Within r2SCAN+rVV10, HfCp2Me2 adsorbed on bare Ru(0001) (intact molecule, surface coverage 0.99 nm^-2) (remark: partly dissociated, with a bond stretched by over 18%) is found to have a closest bonding distance of adsorbate Hf to surface Ru of 2.60 Å, a closest bonding distance of adsorbate H to surface Ru of 1.85 Å, a largest change in Hf–C bond distance upon adsorption of 1.382 Å, a largest change in C–H bond distance upon adsorption of 0.092 Å and a maximum change in C–C bond length upon adsorption of 0.047 Å.